Computed values

rev-vdW-DF2 predicts that a vanadium-for-Zr substitution in CdI2-type zirconium ditelluride (substitution level 1/9) has a density of states within about 0.4 eV of the Fermi level of 0.398 states/eV per atom, a spin polarisation near the Fermi level of 22.15 %, a net spin moment of the cell of 1.575 μB and a largest spin moment on one atom of 1.572 μB.

WC gives Ba4BiSe2 (I41/amd) a density of states within about 0.4 eV of the Fermi level of 0.609 states/eV per atom.

r²SCAN+SOC predicts that a P-for-Te substitution (P_Te) in IrLa6Te2 (#157) (substitution level 1/6) has a density of states within about 0.4 eV of the Fermi level of 0.997 states/eV per atom.

AM05 gives TaNbMo2 (Pmmm) a density of states within about 0.4 eV of the Fermi level of 0.718 states/eV per atom.

HSE12s gives a Pb-for-Sb substitution (Pb_Sb) in FeSb2Y6 (#189) (substitution level 1/6) (remark: doubtful: the cells may be in different spin or electronic states, so their differences needn't come from the stated change) a density of states within about 0.4 eV of the Fermi level of 0.521 states/eV per atom, a spin polarisation near the Fermi level of 0.67 %, a net spin moment of the cell of 6.613 μB and a largest spin moment on one atom of 3.546 μB.

PBEsol predicts that BCNb4 (#43) has a density of states within about 0.4 eV of the Fermi level of 0.633 states/eV per atom and an energy of mixing from Nb2C and Nb2B in the Pnnm structure of -6.908 meV/atom.

r²SCAN+SOC predicts that a Hf-for-Al substitution (Hf_Al) in tetragonal AlPt3 (#127) (substitution level 1/8) has a density of states within about 0.4 eV of the Fermi level of 0.535 states/eV per atom.

r²SCAN gives AuAg2Sn2 (I4mm) a density of states within about 0.4 eV of the Fermi level of 0.345 states/eV per atom.

LDA predicts that a neutral N vacancy defect (Va_N) in NTiV (#156) (27-atom host supercell) has a density of states within about 0.4 eV of the Fermi level of 0.689 states/eV per atom.

WC gives In substituting for Al in Cr3Al (Pm-3n) (25% In) a density of states within about 0.4 eV of the Fermi level of 0.739 states/eV per atom.

r²SCAN predicts that a Li-for-Cu substitution (Li_Cu) in Al2CuFePt2Ti2 (#115) (substitution level 1/4) has a density of states within about 0.4 eV of the Fermi level of 0.454 states/eV per atom, a spin polarisation near the Fermi level of 8.55 %, a net spin moment of the cell of 7.023 μB and a largest spin moment on one atom of 2.122 μB.

PBEsol gives a neutral Cu antisite on the Pd site (Cu_Pd) in CuLaPdZn (#160) (32-atom host supercell) a density of states within about 0.4 eV of the Fermi level of 0.607 states/eV per atom.

LDA predicts that W substituting for Ti in L12 TiCo3 (Pm-3m) (1 in 8) has a density of states within about 0.4 eV of the Fermi level of 1.329 states/eV per atom and a largest spin moment on one atom of 0.000 μB.

PBEsol predicts that As substituting for Mn in B2 NiMn (Pm-3m) (1 in 16) has a density of states within about 0.4 eV of the Fermi level of 0.847 states/eV per atom, a spin polarisation near the Fermi level of -39.14 %, a net spin moment of the cell of 63.75 μB and a largest spin moment on one atom of 3.447 μB.

r²SCAN predicts that AuTa8 (#12) has a density of states within about 0.4 eV of the Fermi level of 0.786 states/eV per atom.

HSE06 gives the neutral Pd self-interstitial (Pd_i) in Bi2Pd2Sr (#2) (30-atom host supercell) a density of states within about 0.4 eV of the Fermi level of 0.373 states/eV per atom.

BEEF-vdW predicts that C2N4Nb5W (#44) has a density of states within about 0.4 eV of the Fermi level of 0.328 states/eV per atom.

HISS gives In2Te (P-3m1) (remark: doubtful) a density of states within about 0.4 eV of the Fermi level of 0.224 states/eV per atom.

r²SCAN predicts that a neutral vanadium vacancy defect (Va_V) (6-fold site) in GaGe2V5 (#15) (32-atom host supercell) has a density of states within about 0.4 eV of the Fermi level of 0.795 states/eV per atom.

PBEsol predicts that Co8MgY3 (#160) has a density of states within about 0.4 eV of the Fermi level of 1.205 states/eV per atom, a spin polarisation near the Fermi level of -51.06 % and a largest spin moment on one atom of 1.213 μB.

PBEsol gives a neutral interstitial B atom (B_i) in Al2PtSr (#166) (32-atom host supercell) a density of states within about 0.4 eV of the Fermi level of 0.466 states/eV per atom.

r²SCAN+rVV10 predicts that Au substituting for Ni (site 4 of 4) in Ni9Sn2Sb (P4/mmm) (1 in 36) has a density of states within about 0.4 eV of the Fermi level of 0.601 states/eV per atom.

r²SCAN predicts that AuLa2Ni4Sb3 (#115) has a density of states within about 0.4 eV of the Fermi level of 0.563 states/eV per atom.

PBEsol gives MgMn6P4 (P-6m2) a density of states within about 0.4 eV of the Fermi level of 0.819 states/eV per atom, a spin polarisation near the Fermi level of -17.93 % and a largest spin moment on one atom of 1.756 μB.

PBEsol predicts that Lu substituting for Sc in Sc2MoSi2 (P4/mbm) (1 in 12) has a density of states within about 0.4 eV of the Fermi level of 0.615 states/eV per atom.

PBEsol gives Pd substituting for Zr (12-fold site) in Zr5Te4 (I4/m) (1 in 15) a density of states within about 0.4 eV of the Fermi level of 0.607 states/eV per atom.

PBEsol predicts that a Ga-for-Ge substitution (Ga_Ge) in GeNi5Si (#123) (substitution level 1/4) has a density of states within about 0.4 eV of the Fermi level of 0.636 states/eV per atom.

r²SCAN gives Si substituting for Al (14-fold site) in NpFe4Al8 (I4/mmm) (6.25% Si) a density of states within about 0.4 eV of the Fermi level of 0.548 states/eV per atom, a spin polarisation near the Fermi level of -18.46 %, a net spin moment of the cell of 19.44 μB and a largest spin moment on one atom of 3.337 μB.

r²SCAN predicts that a neutral Pt-on-Si antisite in PtGaSi (P4/nmm) (24-atom cell) has a density of states within about 0.4 eV of the Fermi level of 0.347 states/eV per atom.

r²SCAN+SOC gives the neutral Sr self-interstitial (Sr_i) in Al2Ga3Sr3 (#11) (32-atom host supercell) a density of states within about 0.4 eV of the Fermi level of 0.311 states/eV per atom.

r²SCAN predicts that Sb substituting for Si (next to 3 Si, 5 Ta and 2 V) in Ta4V2Si5 (C2/c) (1 in 20) has a density of states within about 0.4 eV of the Fermi level of 0.530 states/eV per atom.

vdW-DF-cx predicts that a Ni-for-Cu substitution (Ni_Cu) in CuLa4Zn (#123) (substitution level 1/4) has a density of states within about 0.4 eV of the Fermi level of 1.335 states/eV per atom.